Simulation summary

| Compound | Symmetry | Functional | Remark | Highest zone-center phonon frequency [cm⁻¹] |
|---|---|---|---|---|
| Au₂GeSb | Pmmn | PBEsol | without LO-TO splitting | 184 |
| LaSnSbO6 | P312 | MACE-MPA-0 (machine-learned potential) | without LO-TO splitting | 637 |
| Tl2MnSiSe4 | I-42m | PBEsol | not the ground state; without LO-TO splitting | 398 |
| Al₂Pt₃ | P6₃/mmc | MEAM (force field) | without LO-TO splitting | 443 |
| Cd₄MgSe₂Te₃ | R3m | PBEsol | without LO-TO splitting | 272 |
| Fr4RbBr5 | Immm | PET-MAD-S 1.6+D3(BJ) (machine-learned potential) | doubtful: it relaxed to a cell whose proportions differ from the given one's by over 8%; without LO-TO splitting | 89 |
| ZnRh₂Ca₂ | C2/c | PBEsol | without LO-TO splitting | 245 |
| Ga₂InSb₃ | C222₁ | PBEsol | without LO-TO splitting | 169 |
| GaRuCrV | F4̄3m | PBEsol | doubtful; without LO-TO splitting | 265 |
| In₃Zr₂Sc | Cmmm | PBEsol | without LO-TO splitting | 221 |
| Al₆Co₅Fe | Cmmm | PBEsol | without LO-TO splitting | 426 |
| VTiAs | P4/nmm | MACE-MPA-0 (machine-learned potential) | without LO-TO splitting | 258 |
| ZnInScSe₃ | Cmcm | PBEsol | without LO-TO splitting | 259 |
| In₂Ni₂Ca | I4/mmm | SevenNet-l3i5 (machine-learned potential) | without LO-TO splitting | 252 |
| Sc₂Ge₂Se₅ | Cm | PBEsol | without LO-TO splitting | 251 |
| ScPd4As2 | P42/mnm | PET-OMAD-S (machine-learned potential) | without LO-TO splitting | 264 |